- MgNb2O4 (Pnnm): HSE06 hybrid DFT calculated band gap 2.17 eV
- nickel oxide (Ni$_7$O$_8$) (Cmmm, no. 65): r²SCAN+U cell volume per atom 9.5 A^3/atom
- LiMn2Zn (F-43m): r2SCAN meta-GGA cell volume per atom 14.2 A^3/atom
- yttrium manganese phosphide (Y$_2$Mn$_3$P$_4$) (P6$_3$/mmc, no. 194): r²SCAN+rVV10 maximum on-site magnetic moment 3.64 μ_B, saturation magnetisation μ_0M_s 0.47 T, magnitude of the spin polarization at the Fermi level 1 %
- lanthanum platinum antimonide (LaPtSb) (F$\bar{4}$3m, no. 216): QSGW calculated band gap 0.69 eV
- CaMn4Al8 (I4/mmm): r2SCAN meta-GGA magnetization M 0.00 μ_B/atom
- CoSc2ZrO6 (Ibca): r²SCAN+U cell volume per atom 11.9 A^3/atom
- vanadium manganese aluminum silicide (V$_5$Mn$_4$Al$_2$Si) (P$\bar{3}$m1, no. 164): r2SCAN meta-GGA bulk modulus B$_0$ 112 GPa
- Be$_2$SbO$_3$F (R3, no. 146): r²SCAN+rVV10 formation enthalpy -2.51 eV/atom
- manganese fluoride (Mn$_2$F$_5$) (C2/c, no. 15): r²SCAN+U+rVV10 density 3.81 g/cm³, E$_{hull}$ (compound itself excluded from the hull) 31 meV/atom; vs experiment: Mn2F5 (phase not stated): density 3.93 g/cm³ (powder, X-ray density from the cell, X-ray diffraction)
- calcium zirconium oxide (Ca$_3$ZrO$_5$) (Pnnm, no. 58): r2SCAN meta-GGA density 3.93 g/cm³, E$_{hull}$ (compound itself excluded from the hull) 73 meV/atom, cohesive energy 6.26 eV/atom
- GeWTe3 (C2/m): r²SCAN+rVV10 density 7.48 g/cm³, E$_{hull}$ (compound itself excluded from the hull) 166 meV/atom, cohesive energy 3.92 eV/atom
- LaYSi2 (Cmcm): the learned potential PET-MAD, at its own relaxed structure and not DFT's equilibrium volume predicted by a machine-learned interatomic potential 23.94 A^3/atom, ML-potential energy of formation for structures optimised with the same potential -0.854 eV/atom, ΔE$_{MLIP}$ vs. competing phases (all phases MLIP-relaxed) 10 meV/atom
- CoMnSe3 (Pmn21): r²SCAN+rVV10 cell volume per atom 18.2 A^3/atom
- iron cobalt carbide (Fe$_3$Co$_3$C) (Pbcm, no. 57): r2SCAN meta-GGA maximum on-site magnetic moment 2.35 μ_B, saturation magnetisation μ_0M_s 1.99 T, magnitude of the spin polarization at the Fermi level 62 %, ferromagnetic stabilization energy relative to the lowest competing magnetic order 29 meV per magnetic atom
- yttrium cobalt nitride (Y$_2$CoN$_2$) (I4/mmm, no. 139), (001) slab: DFT (PBEsol) WF 2.42 eV